Computed values

* diamond-cubic Ge, Mn_Ge defect, at the measured lattice, charge -1, spin 2, about Cs symmetry, nucleus: Mn with 4 Ge at 2.46 to 2.50 Å, part of the defect and with the most spin: PBEsol on HSE06 geometries (remark: transition-metal guests' couplings missed their lab check; the orbital term is left out, and may be large) isotropic hyperfine constant a of ⁵⁵Mn -33.4 MHz, uniaxial hyperfine parameter b of manganese-55 (defined by A∥ = a + 2b) -7.85 MHz